When randomly placed Mo atoms on Al sites in CuAl2 (I4/mcm) (2.9 per 100 lattice sites, or 4% of the Al sites) is calculated with GGA-PBEsol, the root-mean-square displacement of the atoms from their lattice sites is 0.12 Å and the largest principal strain against the perfect crystal at equal volume (in any cell, uncertain by up to 2 points) is 0.9 %.